Task: estimate the r2SCAN result for a neutral silicon monovacancy (VSi) (next to 2 Cu and 1 Si) in monoclinic Ba₃Cu₂Si₄ (No. 12) (27-atom supercell, referenced to the pure elements).
Answer: energy of formation 1.57 eV

Q: What does PET-OMat-S (machine-learned potential) give for Hf2PtS2Te2Se2 (Cm) (remark: doubtful: it includes the strain energy of another functional's geometry)?
A: The E_form is -0.87 eV per atom.

Task: estimate the MS-B86bl result for orthorhombic Zn₃Cd₂S₃Se₂ (No. 71) (remark: doubtful: it includes the strain energy of another functional's geometry).
Answer: E_form -0.34 eV per atom

Task: estimate the r2SCAN result for neutral antisite zinc on the tin sublattice (ZnSn) in hexagonal Nb₄ZnSnC₂ (No. 187) (32-site supercell).
Answer: density of states within about 0.4 eV of the Fermi energy 0.440 states/eV per atom